Simulation summary

Formula  Symmetry  Case  Method  Remark  Result
CdZn5STe4Se  Cm  -  GGA-PBEsol  doubtful  static dielectric constant 11.2
Hf1 Pd3  Pm-3m  -  vdW-DF-cx  -  lowest optical phonon at the zone centre (negative if imaginary) 120.3 cm⁻¹
MgZr3Ir2NiAl2  Amm2  -  HSE  doubtful: it relaxed to a cell whose proportions differ from the given one's by over 8%  volume 17.1 Å³/atom
CaTiF6  Fm-3m  -1% uniaxial strain along [110]  r²SCAN  -  mean electronic relative permittivity 2.051; long-wavelength refractive index (mean over directions) 1.432